Computed values

intermetallic Sc2ZnGa (Fm-3m, #225) by N12 => density of states within about 0.2 eV of the Fermi level 0.685 states/eV per atom, mean Fermi velocity 2.952 10⁵ m/s